PET-OMat-S (machine-learned potential) predicts that TiCuAl3 intermetallic in #156 has a bulk modulus B of 91 GPa.
MACE-MPA-0 (machine-learned potential) predicts that Mg4GeSiO8 in #156 has a bulk modulus B of 107 GPa.
RPBE predicts that Cd3Hg3S3Te2Se in #157 has a bulk modulus B of 40 GPa.
GGA-PBE gives SnSiGeO6 in #1 a bulk modulus B of 30 GPa.
MACE-MPA-0 (machine-learned potential) gives the lutetium lanthanum yttrium boride Lu2LaYB16 in #6 a bulk modulus B of 188 GPa.
MACE-MPA-0 (machine-learned potential) gives LuScGeSiO7 in #1 a bulk modulus B of 145 GPa.
r²SCAN predicts that cubic perovskite SrTiO3 has a bulk modulus B of 189 GPa. As measured, it has a bulk modulus of 174 GPa.
MACE-MPA-0 (machine-learned potential) predicts that PdNi3GeSi in #11 has a bulk modulus B of 170 GPa.